CaCo2SiSb (space group I4mm, #107) by PBEsol+DMFT => largest local d moment surviving at long times in the paramagnet 0.184 μB, largest instantaneous d-shell magnetic moment 1.371 μB, quasiparticle mass renormalisation 1.372
LaNiON (space group Pmmm, #47) by PBEsol+DMFT => largest local d moment surviving at long times in the paramagnet 0.198 μB, largest instantaneous d-shell magnetic moment 1.075 μB, quasiparticle mass renormalisation 1.332
TiFePt2 (space group Fmmm, #69) by PBEsol+DMFT => largest local d moment surviving at long times in the paramagnet 2.362 μB, largest instantaneous d-shell magnetic moment 2.639 μB
LaRhIn2 (space group Cmcm, #63) by PBEsol+DMFT => largest local d moment surviving at long times in the paramagnet 0.039 μB, largest instantaneous d-shell magnetic moment 1.153 μB, quasiparticle mass renormalisation 1.027
MnV2S6 (space group C2/m, #12) by PBEsol+DMFT => largest local d moment surviving at long times in the paramagnet 1.570 μB, largest instantaneous d-shell magnetic moment 2.337 μB, quasiparticle mass renormalisation 2.122
Mo6AlGe (space group Pm-3, #200) by PBEsol+DMFT => largest local d moment surviving at long times in the paramagnet 0.084 μB, largest instantaneous d-shell magnetic moment 1.751 μB, quasiparticle mass renormalisation 1.100
NbPd2Pt (space group I4/mmm) by PBEsol+DMFT => largest local d moment surviving at long times in the paramagnet 0.143 μB, largest instantaneous d-shell magnetic moment 1.736 μB, quasiparticle mass renormalisation 1.114
VGe (space group P213) by PBEsol+DMFT => largest local d moment surviving at long times in the paramagnet 0.199 μB, largest instantaneous d-shell magnetic moment 1.911 μB, quasiparticle mass renormalisation 1.293